DFT results

MoOCl4* → MoOCl3* + Cl* on Mo(321) precovered with 7.2 Cl/nm², surface cell area 1.11 nm²
functional: optB88-vdW//rev-vdW-DF2
remark: the same calculation in rev-vdW-DF2 missed its lab check on clean surfaces' barriers; the saddle has no imaginary mode on a rigid slab; the layer rearranges into a higher form than its reference, and a lower one may exist; any barrier to entering the layer is left out
saddle-point energy with respect to the gaseous reactant: -2.44 eV

reaction CH3CH2OH* + Cl* → CH3CH2O* + HCl* on Ru(0001) precovered with 5.9 Cl per nm², surface cell area 1.02 nm²
functional: r2SCAN+rVV10//rev-vdW-DF2
remark: not checked against measurements
energy of reaction with all species adsorbed separately: 1.04 eV